Computed values

formula, space group, case, experimental value, method, remark, result
PtCs₂Cl₂Br₂, No. 25, -1% biaxial strain in the (001) plane, -, PET-OMAD-S (machine-learned potential), -, volume per atom 37.5 Å3/atom
Al₅Ta, No. 8, -, -, r2SCAN meta-GGA, -, volume per atom 16.1 Å3/atom
InSc₂F₇, No. 65, -, -, DFT (PBEsol), -, ΔEf -3.49 eV/atom
Ir₂EuGe₂, No. 139, on the lattice of CaIr2Ge2, -, r2SCAN meta-GGA, -, "near-Fermi-level density of states (DOS, window half-width ≈ 0.2 eV) 0.598 states/eV per atom; spin polarisation of the electronic states near the Fermi level 54.46 %; largest local spin magnetic moment μ_spin 6.791 μB"
PbZr₂Ca₂GeO₁₀, No. 1, -, -, r2SCAN meta-GGA, -, static dielectric constant ε0 16.9
V₂BaO₆, No. 55, on the lattice of BaNb2O6, -, HSE06 hybrid DFT, -, average nearest-neighbour interatomic distance 1.846 Å; average distance from the V site to its 6 nearest neighbors 2.006 Å
Pt₂TiSc, No. 51, -, -, SevenNet-l3i5 (machine-learned potential), -, volume per atom 16.9 Å3/atom
ZrIn₂N₂, No. 166, -, -, vdW-DF3-opt2, -, hole effective mass (harmonic mean over directions) 0.167 m₀
InLi₂CaS₄, No. 121, -, -, PET-MAD-S 1.6 (machine-learned potential), doubtful: the cell is unstable against strain in DFT, elastic modulus C11 63.16 GPa; elastic modulus C12 61.60 GPa; elastic modulus C13 30.77 GPa; elastic modulus C33 30.66 GPa; elastic modulus C44 3.80 GPa
HfZrPtSe6, P3m1, +2.25% shear strain between [11-20] and [1-100], -, optB88-vdW, -, strain energy 1.777 meV atom⁻¹; τ_shear 1.042 GPa
ordered InP₀.₅Sb₀.₅, No. 12, -, -, DFT (PBEsol), -, volume per atom 23.8 Å3/atom
PbBi2HfO6, R3, -, -, HLE17, -, hole effective mass (harmonic mean over directions) 1.128 m₀
α-Ta2C, P-3m1, +0.8% biaxial strain in the (11-20) plane, -, r2SCAN meta-GGA, -, "near-Fermi-level density of states (DOS, window half-width ≈ 0.2 eV) 0.234 states/eV per atom; strain energy 3.049 meV atom⁻¹; average in-plane normal stress (+ tensile, − compressive) 4.304 GPa"
LaKSi₂O₆, No. 225, -, -, HSE06 hybrid DFT, -, calculated band gap 4.84 eV
ZnYP, No. 187, -, -, RPA@r2SCAN, doubtful: it includes the strain energy of another functional's geometry, ΔEf -0.88 eV/atom
ZnLaSn, P4/nmm, on the lattice of MgLaSn, -, DFT (PBEsol), -, resistivity ρ at 300 K 109.3 μΩ-cm
SrPb₂BaO₄, No. 65, -, -, HSE06 hybrid DFT, doubtful: the cell and its end members may not have kept one structure, energy relative to the composition-weighted average of Ba₃SrO₄ and Pb₃SrO₄ in their Cmmm forms -31.95 meV atom⁻¹
ordered Mg₀.₄Zn₀.₆O, No. 44, -, "Mg0.4Zn0.6O (alloy, wurtzite, P63mc): optical gap = 4.35 eV (film, 298 K, approximate, excitonic absorption edge, barrier layers, optical transmittance)", HSE06 hybrid DFT, -, calculated band gap 3.15 eV
Ag₃CuSi₂Se₆, No. 1, -, -, r2SCAN meta-GGA, without LO-TO splitting, highest-frequency Γ mode without LO–TO splitting 452 1/cm
WMoNaK₃O₈, No. 156, -0.5% uniaxial strain along [11-20], -, MACE-MPA-0 (machine-learned potential), "doubtful: the cells may differ in a second way, such as a distortion that only some of them made, so their differences needn't come from the stated change", frequency of the lowest Γ-point optical mode (negative values denote imaginary frequencies) -28.91 1/cm
AlGaIn₂As₄, No. 115, on the lattice of In2GaAlSb4, -, mTASK, -, calculated band gap 0.00 eV
CsKScInCl6, R3, -, -, DFT (PBEsol), -, static dielectric constant ε0 12.3
Ga₃Y₆Mg₂Si, No. 107, -, -, SevenNet-l3i5 (machine-learned potential), -, frequency of the lowest Γ-point optical mode (negative values denote imaginary frequencies) 65.49 1/cm
Au₂PtBa₃As₃, No. 155, -, -, DFT-LDA, doubtful: it includes the strain energy of another functional's geometry, ΔEf -0.97 eV/atom